First-principles data

Calculations on a neutral Sb-on-Ge antisite defect in orthorhombic Sr$_5$Ge$_2$Sb (space group Fmmm, orthorhombic) (32-atom cell, from the pure elements) with DFT (r2SCAN) yield a formation enthalpy of -0.7 eV.
Calculations on monoclinic Fe$_2$Pd$_8$Al(0 0 1) (space group C2/m, monoclinic) (11.6 Å film) with DFT (PBEsol) yield a mean NN distance of 2.584 Å, a slab thickness between the outermost nuclei of 10.82 Å and a smallest interatomic separation of 2.467 Å.
Calculations on trigonal Ca$_2$Au$_2$AsSb(11$\bar{2}$0) (space group P3m1, trigonal) (9.0 Å film) with DFT (PBEsol) yield an E$_{surf}$ of 0.7 J/m^2.
With DFT (r2SCAN), we obtain for the (001) surface of ScZr2Bi (space group Cmcm) (8.5 Å film) a mean NN distance of 3.005 Å, a slab thickness between the outermost nuclei of 6.865 Å and a smallest interatomic separation of 2.981 Å.
Calculations on a neutral vacancy on the Cu sublattice (10-fold site) in orthorhombic copper(I) telluride (space group Cmcm, orthorhombic) (36-atom cell) with r²SCAN+D3(BJ) yield an electronic DOS in a window of about ±0.4 eV centered on the Fermi energy of 0.404 states/eV per atom.
Calculations on hexagonal Sc$_3$PdAl$_3$Si$_2$(10$\bar{1}$0) (space group P$\bar{6}$2m, hexagonal) (5.7 Å film) with DFT (r2SCAN) yield an electronic DOS in a window of about ±0.2 eV centered on the Fermi energy of 0.361 states/eV per atom.
With optB88-vdW, we obtain for Sb substituting for Pb (9-fold site) in orthorhombic Sr$_5$Pb$_3$F (space group Fmmm, orthorhombic) (1 in 12) (remark: doubtful: it includes the strain energy of another functional's geometry) a substitutional energy of -1.3 eV.
Calculations on O substituting for N in tetragonal CaPdBN (space group P4/nmm, tetragonal) (1 in 8) with rev-vdW-DF2 yield a calculated energy gap between occupied and unoccupied states of 0.000 eV.
Calculations on rhombohedral TiNbC (space group R3m, rhombohedral) with WC (remark: doubtful: it includes the strain energy of another functional's geometry) yield a formation energy of -0.6 eV per atom.
With r²SCAN+D3(BJ), we obtain for a 2D form of orthorhombic GaSeF (space group Pnnm, orthorhombic) (2 layers) a calculated E$_{gap}$ of 3.4 eV.
With hybrid DFT (HSE06), we obtain for Ta substituting for W in TiNbWAl5 (space group P4/mmm) (1 in 4) an electronic DOS in a window of about ±0.4 eV centered on the Fermi energy of 0.354 states/eV per atom.
Calculations on Hg substituting for Zn in hexagonal zinc telluride (space group P6$_4$22, hexagonal) (16.7% Hg) with SCAN+rVV10 yield a calculated widest DOS gap near the Fermi level E$_F$ of 0.726 eV and a calculated energy gap between occupied and unoccupied states of 0.726 eV. As measured, undoped ZnTe (cubic, F-43m) has a band gap of 2.26 eV (300 K).
With DFT (r2SCAN), we obtain for monoclinic TiVO$_4$(0 1 0) (space group P2$_1$/m, monoclinic) (5.5 Å film) an electron affinity χ of 4.9 eV.
Calculations on Nb substituting for Zr in cubic Ba$_2$ZrRhO$_6$ (space group Fm$\bar{3}$m, cubic) (1 in 4) with hybrid DFT (HSE06) yield a total magnetization of the cell of 2.997 μ_B and a largest local magnetic moment (spin contribution) of 0.601 μ_B.
Calculations on Cd substituting for Ga in hexagonal SrPtGa (space group P6$_3$/mmc, hexagonal) (1 in 8) with DFT (PBEsol) yield an electronic DOS in a window of about ±0.4 eV centered on the Fermi energy of 0.540 states/eV per atom.
With hybrid DFT (HSE06), we obtain for a neutral vacancy on the Y sublattice in cubic Y$_2$Pd$_6$B (space group Fm$\bar{3}$m, cubic) (36-atom cell) an electronic DOS in a window of about ±0.4 eV centered on the Fermi energy of 0.357 states/eV per atom.